Within PBE0-D3(BJ)//ωB97X-D3(BJ), Cl atom elimination from GeClBr$_{3}$ upon gas-phase electron capture to leave the GeBr$_{3}$⁻ anion (remark: not checked against measurements) is found to have a 0 K thermochemical limit for the reaction of -0.16 eV.
Within r2SCAN, Al at the coincidence interface of Ir(111) with bcc Ta(110) (substituting on the most open Ir site, one solute atom per 0.77 nm², matched at 6:5 surface cells, rotated by 19.5°, Ta strained by 0.8% and -1.3%) (remark: not checked against measurements; an idealized interface, with no sites tried inside the Ta) is found to have an E$_{seg}$ vs. substitutional solute in bulk Ir (E$_{seg}$ < 0: segregation favored) of 0.80 eV.
A vacancy of O in wurtzite ZnO [P63mc] (net spin 0 μB at charge +2 and 1 μB at charge +1) was studied in HSE06 + one-dimensional multiphonon theory (remark: one charge is never the lowest (negative U); other routes probably dominate; such values missed their lab check badly, and real capture can be far faster), where its direct multiphonon hole capture cross-section at 300 K, charge state +1 equals 2.2e-23 cm², its direct multiphonon hole capture cross-section at 450 K, charge state +1 equals 1.3e-22 cm², its C$_{p}$ (300 K, direct multiphonon capture, defect charge q = +1 before capture) equals 1.9e-16 cm³/s and its thermal activation energy of σ$_{p}$ near 300 K, hole capture by the defect in charge state +1 equals 0.13 eV.
Within LAK ΔSCF on r2SCAN geometries, a Ti atom (bonded to 6 N at 2.11 to 2.15 Å; 4.3 Å into the electrode from the electrode's outer plane) in a stack of TiN(001)/amorphous HfO$_{2}$/TiN(001) with an excess of 5.2 O atoms nm⁻² (remark: atoms' shifts narrowly missed their lab check; one small model of the interface; the stack has a lower, rebuilt form) is found to have a Ti 2p3/2 CEBE (zero at E$_{F}$, scale calibrated to one measured line) of 454.94 eV and a Ti 2p core-level shift relative to the mean binding energy inside the electrode of 0.01 eV.
The reaction O-H* + Hf(NMe2)4 → O-Hf(NMe2)3* + HNMe2 (Hf(NMe2)4 = tetrakis(dimethylamido)hafnium) at a full inhibitor layer of acetylacetone (enol) (bound by Hacac + OH* → C5H7O2* + H2O; 3.3 per nm²) on amorphous HfO2 with 6.7 OH per nm² (1.19 nm² cell) was studied in HSE06-D3(BJ)//r2SCAN+rVV10 (remark: not checked against measurements; a surface atom is drawn up, over an unknown barrier; one patch of a glass that a learned potential made), where its E(adsorbed products) − E(separated reactants) equals 0.47 eV and its reaction energy from the separated reactants to the separated products equals 0.52 eV.
Within rev-vdW-DF2, N(CH$_{3}$)$_{3}$ on Co(0001) is found to have a smallest bond length between N of the adsorbate and Co of the surface of 2.21 Å and an adsorbate C–N bond length of 1.48 Å.
regular silicon-oxygen bond near the interface of amorphous SiO$_{2}$ on amorphous InGaZnO$_{4}$ (0.4 Å into the amorphous InGaZnO4 from interface 1, total charge 0, reaction: among the atoms of Si-O + a free H atom, a step that breaks In-O, In-O and Zn-O and forms In-O, Zn-O, Zn-O and O-H) was studied in HISS (remark: one path at one site in one model; a more direct path may be much lower; not checked against measurements), where its E$_{TS}$ − E$_{IS}$ equals 0.32 eV.
Within r2SCAN+rVV10, the reaction H* + H* → H2(g) (recombinative desorption) at neighbouring atoms of two dimers in one row (Si-H and Si-H) on H-covered Si(001)-2×1, with one Sb atom as the first atom's partner in its dimer (no H on Sb, 2.36 nm² cell) is found to have a zero-point correction to the activation barrier of -0.10 eV and a ΔZPE of reaction (to separated products) of -0.16 eV.
A surface Ti atom (bonded to H and 7 Si, and to Si of the adsorbate; 0.1 Å above the adsorbate-free surface's top heavy atom) beside intact adsorbed SiH4 on clean C54-TiSi$_{2}$(001) slab (at a coverage of 0.64/nm²) was studied in r2SCAN ΔSCF on r2SCAN+rVV10 geometries (remark: its lab check passed, but had no case like this; the thin slab distorts; the surface is metastable, as it has a lower form; its calibration, in a metal, may not carry over), where its titanium 2p3/2 electron binding energy below the Fermi level after calibration against a single experimental peak equals 453.89 eV.
dissociative electron capture by gaseous CH2FCH=CH2 to yield CH2FCHCH and H⁻ (parent molecule: 3-fluoropropene) was studied in B2GP-PLYP-D3(BJ)//ωB97X-D3(BJ) (remark: not checked against measurements), where its 0 K thermochemical limit for the reaction equals 4.18 eV.
Ta(NMe2)5 adsorbed on a free monolayer of MoS2, with one top S in 16 missing (molecular adsorption, coverage 0.72 nm⁻²) was studied in r2SCAN+rVV10 (remark: the gap nearly closes, so it's sensitive to the cell and method), where its d$_{min}$(H_ads···S_surf), nonbonded equals 2.78 Å.
Within CCSD(T)//ωB97X-D3(BJ), gaseous MoFCl (name: chlorofluoromolybdenum) (remark: not checked against measurements) is found to have a VIE of 9.02 eV, an adiabatic ionisation energy of 8.71 eV, an EA (vertical) of 1.21 eV, an adiabatic EA of 1.97 eV and a VDE (anion) of 2.41 eV.
The reaction H* + H* → H2(g) (recombinative desorption) at two bonded surface atoms (Si-H and C-H) on 4H-polytype SiC(11$\bar{2}$0) covered by H (slab model with a 1.07 nm² lateral cell) was studied in transition-state theory on HSE06-D3(BJ)//r2SCAN+rVV10 (remark: r2SCAN+rVV10 missed its lab check on barriers), where its log10 of the rate constant in s⁻¹ at 1100 °C equals 1.1, its log10 of the rate constant in s⁻¹ at 1350 °C equals 3.1 and its log10 of the rate constant in s⁻¹ at 1600 °C equals 4.5.
Within r2SCAN+rVV10, a single Mo adatom on one layer of pseudomorphic Re on Ru(0001) (remark: the added element's arrangement is assumed) is found to have a shortest adatom–Re bond length at the global-minimum site of 2.43 Å, an adatom z coordinate at its ground-state site, with the clean surface's topmost atom at z = 0 of 1.87 Å, a QTAIM (Bader) charge at the minimum-energy site of 0.31 e, an unsigned Hirshfeld spin moment of the adatom in its ground-state adsorption site of 0.00 μB and an E$_{hcp}$ − E$_{fcc}$ of -0.463 eV.
the coincidence interface of Pnma NiSi(010) with two sheets of graphene (matched at 4:21 surface cells, rotated by 12.6°, graphene strained by 2.4% and 1%) was studied in r2SCAN (remark: not checked against measurements; an idealized interface; a lower structure may exist), where its work of separation between the interfacial NiSi layer and the rest of the NiSi equals 2.81 J/m².
Within PBEsol, zirconium in an interstitial position in A-lanthana (minimum-energy geometry along the jump path) (remark: not checked against measurements) is found to have a lowest eigenvalue of the elastic dipole tensor in charge state +4, with the Fermi level at the VBM (positive for lattice expansion) of 15.8 eV, a middle of the three eigenvalues of the elastic dipole P, charge state q = +4, Fermi level pinned at the VBM, P > 0 for expansion of 18.3 eV and a P$_{max}$(q = +4, E$_{F}$ = E$_{VBM}$), largest eigenvalue of the elastic dipole tensor (positive = expansion) of 34.0 eV.
Within r2SCAN with semicore states, the 48 Zn atoms in a-GaZnO (Ga:Zn = 1:2) (pristine, quenched model 2) (remark: such values missed their lab check; a learned potential made the glass) is found to have a mean absolute ⁶⁷Zn quadrupolar coupling constant C_Q over all sites of 22.8 MHz, an average absolute nuclear quadrupole coupling constant (C_Q) of ⁶⁷Zn for the 43 sites with 4-fold oxygen coordination of 22.8 MHz and an average absolute nuclear quadrupole coupling constant (C_Q) of ⁶⁷Zn for the 5 sites with 5-fold oxygen coordination of 22.3 MHz.
the first transition state (TS1) along the pathway by which H$_{2}$SO$_{4}$ breaks the Al–O bond of Al(OH)$_{2}$(H$_{2}$O)-OAl(OH)$_{2}$(H$_{2}$O) (a cluster representing Al$_{2}$O$_{3}$) in water (3 further explicit waters, etchant at 1 mol/L, its parts already together, a path on which the metal first binds the new group; at this point: Al-O forms) was studied in ωB97M-V/SMD//B3LYP-D4, where its Al(central)–O(leaving) Wiberg index equals 0.44, its intrinsic atomic orbital partial charge on the central aluminum atom equals 1.55 e, its charge of the departing O atom in the intrinsic atomic orbital basis equals -0.91 e and its WBI of the forming Al–O bond equals 0.09.
Within rev-vdW-DF2//r2SCAN+rVV10, the reaction AsH3 → AsH2* + H* (with the H going to the surface's N, opening one of the surface's Si-N bonds) on amorphous Si$_{3}$N$_{4}$ surface with 4.3 NH$_{2}$ nm⁻² and 4.3 NH nm⁻² (1.16 nm² of surface per supercell) (remark: r2SCAN+rVV10 missed its lab check on barriers; its edge-sharing tetrahedra may be unusually reactive; one patch of a glass that a learned potential made; the slab has a lower form) is found to have a surface reaction barrier starting from the adsorbed state of 1.03 eV and an apparent barrier (transition state vs. separated reactants) of 0.70 eV.
Within ωB97X-D3(BJ), gaseous NiCpF⁺ (doublet, cation of: (cyclopentadienyl)fluoronickel) is found to have a zero point energy (ZPE) of 2.319 eV.
Within rev-vdW-DF2 with spin-orbit coupling, an antiparallel bilayer of H-WTe2 on H-MoTe2 in AbA BaB stacking (site letters run upward, cations lowercase and anions uppercase, layers constrained to equal in-plane lattice constants) (remark: not checked against measurements) is found to have a calculated energy gap of 0.7 eV.
An N atom (bonded to 2 H and N) of intact adsorbed N2H4 on clean Si(100)-p(2×2) with buckled dimers (at a coverage of 0.85/nm²) was studied in PBEsol ΔSCF on r2SCAN+rVV10 geometries (remark: not checked against measurements; at best metastable, as a reacted form is lower; less sure, as electrons probably drifted into a level that the hole pulls down), where its chemical shift ΔE$_{b}$ of the nitrogen 1s binding energy relative to nitrogen bonded to 2 hydrogen atoms and to nitrogen in N$_{2}$H$_{4}$ vapour equals -0.72 eV.
Within r2SCAN+rVV10, wurtzite Al$_{0.83}$Sc$_{0.17}$N doped with O (12.5% of anion sites), charge-compensated by cation vacancies (4.17% of cation sites) (stress-free, Al$_{38}$Sc$_{8}$N$_{42}$O$_{6}$ SQS supercell, one configuration) is found to have an average Bader charge of Al of 2.50 e, an average Bader charge of Sc of 1.91 e, an average Bader charge of N of -2.39 e and an average Bader charge of O of -1.68 e.
Within HSE06 on r2SCAN geometries, a Zn atom (bonded to 4 O; 3.26 Å from the defect) at an O vacancy (charge 0; the missing O was bonded to 2 In, 1 Ga and 1 Zn; nearest metals Ga at 2.0 Å, Zn at 2.5 Å, In at 2.6 Å, In at 2.9 Å and Zn at 3.3 Å) in a-InGaZnO$_{4}$ (low density, 4.75 g/cc) (remark: such values missed their lab check; a learned potential made the glass) is found to have a C_Q (e²qQ/h) of ⁶⁷Zn of 22.1 MHz.